compound & space group & case & theory & result \\
\hline
hexagonal magnesium tetraborate & P6$_1$22 & gap: HSE06, wavelength: 150, thickness: 500 & r²SCAN+rVV10 with independent particles and HSE06's gap & variation of the optical absorption onset with polarisation 0.05 eV; linear absorption coefficient at a wavelength of 150 nm 0.00 per μm; maximum theoretical power conversion efficiency (PCE) of a solar absorber layer 500 nm thick 0.0 %; electronic contribution to the relative permittivity at the independent-particle level 2.77; reciprocal dispersive power 115.4 \\
trigonal Sr$_2$SnI$_3$ & P$\bar{3}$m1 & gap: HSE06, wavelength: 589, thickness: 500 & r²SCAN+rVV10 with independent particles and HSE06's gap & variation of the optical absorption onset with polarisation 1.16 eV; linear absorption coefficient at a wavelength of 589 nm 9.73 per μm; maximum theoretical power conversion efficiency (PCE) of a solar absorber layer 500 nm thick 12.9 %; electronic contribution to the relative permittivity at the independent-particle level 6.11 \\